the tantalum chromium tungsten nitride Ta₄CrW₃N₈ in P3m1, no. 156 was studied in PBEsol, where its mass per unit volume equals 14.61 g cm⁻³, its mean NN distance equals 2.157 angstrom, its cell length a equals 5.772 angstrom, its lattice parameter c equals 5.669 angstrom, its average distance d_avg from W to the 6 nearest atoms equals 2.168 angstrom and its average distance d_avg from Cr to the 6 nearest atoms equals 2.199 angstrom.